First-principles data

formula  symmetry  system  theory  remark  result
MoO2Br2 adsorbed on Mo(110) with a precoverage of 7.1 CH3 nm⁻²  -  surface cell area 1.12 nm²  r2SCAN+rVV10//rev-vdW-DF2  the same calculation in rev-vdW-DF2 missed its lab check on clean surfaces; it may split as it lands  coverage-induced change in adsorption energy from the clean surface (positive if weaker) 2.31 eV
Si substituting for Mo at the coincidence interface of tetragonal MoSi2(110) with Ti-terminated TiN(111)  -  antisite areal density 1/0.71 nm⁻², 4:9 coincidence-site supercell, twisted by 0.1°, with 0.9% and 0.6% strain on TiN  DFT-r2SCAN  not checked against measurements; an idealized interface, with no sites tried inside the TiN; the conductor would break within itself first  fracture-surface segregation energy of an antisite atom in MoSi2, from a bulk substitutional site to the MoSi2 fracture surface, negative if bound -4.63 eV
gas-phase reaction Hf(CH3O)3Cp + cyclo[OSiH2OSiH2] → Hf(OSiH2OSiH2(cyclo[CHCHCHCHCH]))(CH3O)3  -  second reactant: a molecular model of a siloxane ring of two Si; surface modeled: silica  ωB97X-D3(BJ)  -  q_Hirshfeld(Hf) in the product 0.87 e; Hirshfeld charge of the reaction-site Si atom in the product 0.41 e
single Ca atom on S-deficient freestanding monolayer 1H-WS2, one S atom removed from the top surface  -  adsorbed state for incidence from below  r2SCAN+rVV10  -  Ca Bader charge 1.51 e; Hirshfeld spin moment of Ca 0.00 μ_B; N↑ − N↓ 0 μ_B; distance of closest approach between Ca and S atoms 2.60 Å; distance of closest approach between Ca and W atoms 3.38 Å
CH3N(CH3)CHC(CH2)O* → CH3N(CH2)CHC(CH2)O* + H* on Cu(111)  -  -  harmonic transition-state theory on r2SCAN+rVV10//rev-vdW-DF2  the same calculation in rev-vdW-DF2 missed its lab check on barriers  decadic logarithm of the forward rate coefficient in s⁻¹ at 200 °C 6.5; decadic logarithm of the forward rate coefficient in s⁻¹ at 300 °C 7.6; decadic logarithm of the forward rate coefficient in s⁻¹ at 400 °C 8.4; log10 of the reverse rate constant in s⁻¹ at 300 °C, per site at unit coverages 9.8
gas-phase dissociation WO2Me⁻ → W(O)Me⁻ + O  -  -  ωB97M-V//ωB97X-D3(BJ)  not checked against measurements  fragmentation energy at 0 K 7.91 eV
germanium  Fd-3m  tensile loading in the [100] direction, uniaxial stress state  DFT-r2SCAN  -  stored elastic energy at 15% elongation 155.3 meV atom⁻¹; stored elastic energy at 17.5% elongation 205.1 meV atom⁻¹; stored elastic energy at 20% elongation 259.0 meV atom⁻¹; stored elastic energy at 22.5% elongation 315.9 meV atom⁻¹; stored elastic energy at 25% elongation 375.0 meV atom⁻¹; stored elastic energy at 27.5% elongation 434.6 meV atom⁻¹
a-In–Ga–Zn–O with cation ratio In:Ga:Zn = 2:1:1  -  O atom (bonded to 1 In, 1 Ga and 1 Zn; 2.59 Å from the defect) at interstitial H (charge -1; as H on metal; nearest metals In at 1.7 Å, In at 2.1 Å, Zn at 2.5 Å, In at 3.2 Å and In at 3.4 Å)  HSE06 on r2SCAN geometries  such values missed their lab check; a learned potential made the glass; usually not the lowest form at this charge; includes a lasting rearrangement of the glass  C_Q(¹⁷O) 3.61 MHz
In2O3 in the amorphous phase  -  O atom (bonded to 4 In; 3.65 Å from the defect) at an O vacancy (charge +2; the missing O was bonded to 3 In; nearest metals In at 2.1 Å, In at 2.1 Å, In at 2.3 Å, In at 3.5 Å and In at 3.6 Å)  LAK on r2SCAN geometries  such values missed their lab check; a learned potential made the glass; includes a lasting rearrangement of the glass  C_Q(¹⁷O) -1.94 MHz
gaseous CoO(OH)⁺  -  quartet, cation of: hydroxooxocobalt  B2GP-PLYP-D3(BJ)//ωB97X-D3(BJ)  the doublet is spin-contaminated, so the true gap may differ much; a ground state's spin is unsure  E_elec(S = 1/2) − E_elec(S = 3/2) 0.54 eV
zinc blende boron arsenide  -  (H_i–H_i) defect complex, charge 0, C3v symmetry, local vibrational mode: the 3rd highest of 6, a bend or wag of H across its bond to B, 2-fold degenerate  HSE06 at r2SCAN's lattice  the cell may be too small  harmonic mode frequency ω (64-site supercell, Brillouin zone sampled at one point) 1122 cm⁻¹
the gas-phase dissociative ionization e⁻ + Ru(C2Me2)(CO)3 → Ru(CO)3⁺ + MeC≡CMe + 2 e⁻  -  C2Me2: 2-butyne  PBE0-D3(BJ)//ωB97X-D3(BJ)  not checked against measurements  thermodynamic threshold (T = 0 K) 9.47 eV
monoclinic zirconium dioxide  -  Co_Zr, total magnetization (μB): 4 for q = -1, 3 for q = -2  DFT-r2SCAN  -  ΔQ (-1/-2) 1.66 amu^½ Å; largest shift in atomic position between the relaxed -1 and -2 charge states 0.14 Å
gaseous P(tBu)Cl  -  name: (tert-butyl)chlorophosphorus  ωB97M-V//ωB97X-D3(BJ)  not checked against measurements  adiabatic electron affinity EA_ad 1.31 eV
gaseous BMe2(PH3)  -  name: dimethyl(phosphine)boron  ωB97M-V//ωB97X-D3(BJ)  -  H 1s character of the excess-electron orbital in the relaxed anion 73 %; B 2p character of the excess-electron orbital in the relaxed anion 7 %; P 3p character of the excess-electron orbital in the relaxed anion 7 %; B 2s character of the excess-electron orbital in the relaxed anion 4 %; excess-electron orbital weight outside the occupied free-atom shells (relaxed anion) 6 %; excess-electron orbital RMS radius (optimised anion) 1.9 Å
an interstitial O2 molecule in amorphous In-Ga-Zn oxide (In:Ga:Zn = 1:1:4)  -  at a site beside a void where it rests at charge 0 as a triplet O2 molecule, with O bonded to Zn at 2.44 Å, and O bonded to no metal  HSE06 (relaxed in HSE06)  a learned potential made the glass; not checked against measurements, and a related check on crystals missed; one site in one model  effective correlation energy U_eff 0.70 eV
a-In–Ga–Zn–O with cation ratio In:Ga:Zn = 2:3:1  -  In atom (with a share of the trapped electrons; neighbours O at 2.32, 2.38 and 2.38 Å; nearest metal In at 3.21 Å; 2.25 Å from the defect) at an O vacancy holding one H (charge -1; as H on metal; the missing O was bonded to 2 In and 1 Ga; nearest metals Ga at 1.8 Å, In at 2.2 Å, In at 2.2 Å, Ga at 3.4 Å and In at 3.5 Å)  HSE06 on r2SCAN geometries  such values missed their lab check, which had only other elements; a learned potential made the glass; it may ionize in a larger cell; metals trap two of the electrons, and in HSE06 such forms are almost never as stable as charge +1; includes a lasting rearrangement of the glass  C_Q(¹¹⁵In) -226 MHz; quadrupole asymmetry parameter η 0.29
reaction Ru(EtCp)* + O* → Ru* + cyclo[C(CH2CH3)CHCH(O)CHCH]* on Ru(10-11)  -  -  optB88-vdW//rev-vdW-DF2  this method puts whole depositions too far uphill  surface reaction energy ΔE, each adsorbate in its own cell 1.17 eV
dissociation of adsorbed SiHI into SiI* and H* on Si-terminated Mo5Si3(110)  -  -  harmonic transition-state theory on RPBE//rev-vdW-DF2  -  decadic logarithm of the forward rate coefficient in s⁻¹ at 200 °C 9.5; decadic logarithm of the forward rate coefficient in s⁻¹ at 300 °C 10.1; decadic logarithm of the forward rate coefficient in s⁻¹ at 400 °C 10.5; log10 of the reverse rate constant in s⁻¹ at 300 °C, per site at unit coverages 7.6
gaseous Zr(OMe)  -  name: methoxozirconium  ωB97M-V//ωB97X-D3(BJ)  -  lowest-energy spin multiplicity 2
hydroxylated bixbyite Y2O3(111), with 3.1 bridging OH per nm²  -  reaction O-H* + HfCl4 → O-HfCl3* + HCl (first ligand exchange), 1.94 nm² cell  r2SCAN+rVV10  other bonds change too  ZPE(separated products) − ZPE(separated reactants) -0.10 eV
gas-phase dissociation P(OEt) → P + OEt  -  -  B2GP-PLYP-D3(BJ)//ωB97X-D3(BJ)  not checked against measurements; a structure keeps a stray imaginary mode  BDE(0 K) 3.28 eV
phosphosilicate glass with one P to eight Si (modelled as Si32P4O74)  -  one CO molecule, at one cell's bottleneck, in a ring of 9 Si, 1 P and 10 O atoms, centred 2.13 Å from the nearest atom of the undisturbed glass, closest contact C to O 2.47 Å  transition-state theory on r2SCAN+rVV10  not checked against measurements; the glass is a bond-switching model; uncertain by an order of magnitude or more; a real film may be far more permeable  log10 of that cell's dilute-gas permeability in mol/(m s Pa) at 25 °C -28.0; log10 of that cell's dilute-gas permeability in mol/(m s Pa) at 200 °C -23.4; log10 of that cell's dilute-gas permeability in mol/(m s Pa) at 400 °C -21.0; log10 of that cell's dilute-gas permeability in mol/(m s Pa) at 900 °C -18.5
MoF4 adsorbed on Si-terminated Mo3Si(110)  -  -  rev-vdW-DF2  a bond is so stretched that an adsorbate may be little more than its pieces  shortest Mo_ads–Mo_surf distance 2.31 Å; d(Mo_ads–Si_surf), shortest 2.79 Å; d(F_ads–Si_surf), shortest 1.68 Å; maximum Mo-F bond length within the adsorbate 2.23 Å